At the DFT (r2SCAN) level, orthorhombic Al3O3N (space group Pnma, No. 62) shows a frequency of the strongest IR mode of 458 1/cm, an intensity of the strongest IR band of 1025 km/mol, an infrared intensity sum of 6280 km/mol and an ωLO,max of 994 1/cm.
At the r2SCAN+rVV10 level, orthorhombic CsCdAuS2 (space group Cmme, No. 67) shows a specific heat at constant volume at 298 K of 0.233 J/(g K).
According to r2SCAN+rVV10, hexagonal WMoTe2Se2 (space group P-6m2, No. 187) (temperature: 600 K) has a frequency below which phonons contribute 50% of κL in 100 nm grains of 71 1/cm and a frequency below which phonons contribute 90% of κL in 100 nm grains of 111 1/cm.
According to HSE06 with spin–orbit coupling, conduction-band electrons in orthorhombic CuHg2AlTe4 (space group Pmn21, No. 31) has a thermoelectric power at room temperature and a carrier density of 1e+18 cm⁻³ of -180 uV/K, a thermoelectric power at room temperature and a carrier density of 1e+19 cm⁻³ of -59 uV/K and a thermoelectric power at room temperature and a carrier density of 1e+20 cm⁻³ of -50 uV/K.
At the DFT (r2SCAN) level, tetragonal ScGeSbO6 (space group P42nm, No. 102) (temperature: 300 K) shows a third-order force as a percentage of the second-order force for classical thermal displacements of 13, a percentage share of four-phonon interactions in the scattering of heat-conducting phonons of 3 and a wave-like tunneling share of κL in percent of 2.
According to DFT (r2SCAN), Ca2AgO3 (space group C2/m) has a mean atomic volume of 13.5 Å³/atom.
At the r2SCAN+U level, cubic Mg3NiO4 (space group Pm-3m, No. 221) (remark: without LO-TO splitting) shows a top zone-centre optical mode of 537 1/cm.
According to DFT (r2SCAN), gamma-lithium beryllium silicate (temperature: 300 K) has a κ_lat of 15 W m-1 K-1, an isotopically pure lattice thermal conductivity of 16 W m-1 K-1, a polycrystalline lattice thermal conductivity (100 nm grain size) of 8.5 W m-1 K-1, a lattice thermal diffusivity of 5.5 mm²/s, an isochoric heat capacity Cv of 2.83 MJ/(m³ K) and a mode-heat-capacity-weighted average anharmonic linewidth as a percentage of frequency of 1.8.
According to r2SCAN+U, tetragonal BiNiSbO6 (space group P42nm, No. 102) has a mean atomic volume of 11.9 Å³/atom.
According to DFT (r2SCAN), skutterudite CeRu4P12 has a mean atomic volume of 15.4 Å³/atom.
At the r2SCAN with spin–orbit coupling level, monoclinic ordered In0.5Al0.5S (space group C2/c, No. 15) (remark: The undoped crystal's own electrons and holes change the coefficient by 10 μV/K or more up to 10¹⁸ per cm³ at 600 K and up to 10¹⁹ at 900 K, and the second set's often at heavier doping and lower temperature too. Those values hang on the gap, and on giving electrons and holes the same relaxation time. r2SCAN usually makes a gap too narrow. HSE06 gives these bands a gap of 0.92 eV) shows an undoped electrical conductivity over relaxation time at 600 K of 0.014 ×10¹⁸ per Ω m s and an undoped electrical conductivity over relaxation time at 900 K of 0.22 ×10¹⁸ per Ω m s.
According to DFT (r2SCAN), hexagonal close-packed magnesium has a Tc using a Morel–Anderson pseudopotential μ* of 0.10 of 0.00 K and a Tc using a Morel–Anderson pseudopotential μ* of 0.16 of 0.00 K.
According to r2SCAN+rVV10, tetragonal LiHgPO4 (space group P-421m, No. 113) (temperature: 300 K) has a κ_lat of 4.4 W m-1 K-1, an isotopically pure lattice thermal conductivity of 4.4 W m-1 K-1, a polycrystalline lattice thermal conductivity (100 nm grain size) of 3.2 W m-1 K-1, a lattice thermal diffusivity of 1.9 mm²/s, an isochoric heat capacity Cv of 2.36 MJ/(m³ K) and a mode-heat-capacity-weighted average anharmonic linewidth as a percentage of frequency of 2.4.
At the hybrid DFT (HSE06) level, rhombohedral Ba2SrUO6 (space group R-3, No. 148) shows an optical dielectric constant of 3.69, an optical refractive index of 1.92, a refractive index anisotropy (Δn) of 0.022, a below-gap reflectance of 0.100 and an αel of 19.7 Å³ per formula unit.
According to DFT (r2SCAN), orthorhombic CaY2O4 (space group Cmcm, No. 63) has an electron Fröhlich coupling constant of 3.34, an electron polaron stabilization energy of 201 meV, a conduction-band polaron mass of 1.8 m0, a Fröhlich polaron coupling constant for holes of 5.66 and an average longitudinal optical (LO) phonon energy of 58 meV.
At the DFT (r2SCAN) level, orthorhombic Li2NbO3 (space group Immm, No. 71) (remark: has imaginary modes; may be too low, without LO-TO splitting) shows a maximum phonon frequency of 702 1/cm.